amorphous multicomponent oxide with In, Ga and Zn cations in a mole ratio of 3:1:1, In atom (neighbours O at 2.10, 2.12, 2.22, 2.29 and 2.33 Å; H at 1.90 Å; nearest metal In at 3.25 Å; 1.9 Å from the defect) at interstitial H (charge -1; as H on metal; nearest metals In at 1.9 Å, In at 2.0 Å, Zn at 2.7 Å, Ga at 2.9 Å and In at 3.4 Å)
functional: LAK ΔSCF on r2SCAN geometries
remark: not checked against measurements; a learned potential made the glass; usually not the lowest form at this charge; without the cell's charged background, about 0.2 eV higher per unit of positive charge
ΔBE(In 3d) relative to the In mean in the defect-free film: -0.31 eV

cubic Rh (space group Fm3̄m), cleavage through a sheet of Hf on Rh sites in the (111) plane, 1 Hf per 4 primitive in-plane unit cells (planar density 4.0 × 10¹⁴ cm⁻²), electrically neutral cell, fracture plane between layers 2.19 Å apart, Hf inside the crystal before fracture
functional: r2SCAN meta-GGA
remark: r2SCAN probably overstates the clean faces' magnetism
partial charge on hafnium from Bader analysis: 1.74 e
minimum Hf-Rh distance: 2.687 Å
dilation normal to the plane of the sheet: 0.14 Å

dissociation of adsorbed SiHCl₃ into adsorbed SiHCl₂ and adsorbed Cl on the Si-terminated (111) surface of NiSi₂ precovered with 8.7 Cl per nm², periodic surface cell of 1.15 square nanometres
functional: r2SCAN+rVV10//rev-vdW-DF2
remark: the same calculation in rev-vdW-DF2 missed its lab check on clean surfaces' barriers; the surface itself rearranges; the barrier may be too high, as the path starts above the reactants' lowest state; the layer rearranges into a higher form than its reference, and a lower one may exist
activation barrier relative to the adsorbed reactant: 3.18 eV

defect complex of N_O and H near the interface of amorphous Al₂O₃ on amorphous InGaZnO₄, 0.2 Å deep in a-InGaZnO₄, measured from interface 1
functional: HISS
remark: one site in one model; a metastable level in HSE06; the glass itself may hold the carrier; the passivant doesn't stay bonded at the defect; includes a wider rearrangement of the stack; the same calculation in HSE06 missed its lab check
(+3/+2) charge transition level above the VBM of amorphous InGaZnO₄: 2.73 eV
(+2/+1) charge transition level above the VBM of amorphous InGaZnO₄: 2.56 eV

monoclinic HfO₂, defect pair of tungsten on the hafnium site and lanthanum on the hafnium site, charge 0, spin 1/2, about C1 symmetry, nucleus: O with 1 W at 2.08 Å and 3 Hf at 2.18 to 2.29 Å, 2.08 Å from the atom with the most spin
functional: r2SCAN on HSE06 geometries
remark: in a test radical the isotropic part was over 25% off the all-electron value
¹⁷O Fermi contact term: -3.39 MHz
anisotropic part b of the ¹⁷O hyperfine interaction (A∥ = a_iso + 2b): -4.22 MHz

2H-MoSe₂:Cl (P63/mmc, [Cl] = 5.0×10²⁰ cm⁻³, 1.56% of Se sites), bulk layered material, dopants in the neutral charge state, periodically repeated, pristine-host r2SCAN+rVV10 cell, 3m point symmetry at the dopant site, without SOC
functional: LAK on r2SCAN+rVV10 geometries
remark: the same calculation in HSE06 missed its lab check; another form is close in energy, and other methods may prefer it
rigid-band optical mass m*_opt along c of the undoped crystal at matched electron density: 0.600 mₑ
rigid-band optical mass m*_opt perpendicular to c of the undoped crystal at matched electron density: 0.708 mₑ

an NbOI2-type monolayer of NbOCl2, at -1% biaxial strain, relaxed from a polar start
functional: GGA-PBEsol
remark: the same calculation in r2SCAN+rVV10 missed its lab check
polar metal displacement d_M along the metal–oxygen chain: 0.076 Å

w-AlN, zirconium on the aluminum site, charge state -1, 2 unpaired electrons
functional: GGA-PBEsol
remark: from a small supercell, whose images affect the defect strongly
on-site IFC of Zr (softest axis): 12.8 eV/Å²
intermediate principal on-site spring constant k_mid of zirconium: 25.0 eV/Å²
Zr self-force constant along the stiffest principal axis: 25.0 eV/Å²

β-Ga₂O₃, molybdenum on the gallium site, Ga site, CN = 6 (O), d_avg = 2.00 Å, M = 2 μB (q = +1), 3 μB (q = 0)
functional: r2SCAN meta-GGA
remark: such barriers missed their lab check, and real ones can be far lower
ΔE_b for electron capture, q = +1 (classical, from potential energy curves along the configuration coordinate): 0.02 eV
Marcus barrier for electron capture in charge state +1: 0.02 eV

bare Ag(111), surface Ag atom (bonded to 9 Ag, and to Cl of the adsorbate; level with the adsorbate-free surface's top heavy atom; one of 7 alike) beside the adsorbed product of the step MoCl5 → MoCl4* + Cl*, coverage 0.87 per nm²
functional: RPBE ΔSCF on r2SCAN+rVV10 geometries
remark: its lab check passed, but had no case like this; may be in another magnetic state; the product may have lower forms
binding energy of the Ag 3d5/2 photoemission line (zero at the Fermi level, calibrated using one measured line): 367.11 eV
XPS chemical shift of Ag 3d5/2 from the substrate component: -1.20 eV

cubic Y2O3 (space group Ia-3), Ca on Y's site next to F on O's site, charge 0, on the Y site with 6 O at 2.28 Å, atom: F with 3 Y at 2.33 to 2.46 Å, 1 Ca at 2.43 Å and 4 O at 2.86 to 2.99 Å, part of the defect
functional: HSE06 ΔSCF on r2SCAN geometries
remark: such values missed their lab check, which had only other elements
F 1s core-level binding energy shift relative to substitutional F on the O site in charge state +1: -0.47 eV

α-cristobalite SiO₂(101) with a single-silanol density of 4.9 nm⁻², band of the symmetric C-H stretch of CH3 bonded to Mo (one mode per cell) at the reacting site after the step O-MoCl4* + AlMe3 → O-MoMeCl3* + AlMe2Cl (earlier: MoCl5 binds at O-H and loses Cl as HCl), slab model with a cell area of 1.6 nm²
functional: rev-vdW-DF2
remark: such values missed their lab check in r2SCAN+rVV10; the product may have lower forms
harmonic vibrational wavenumber ν̃: 2915 cm-1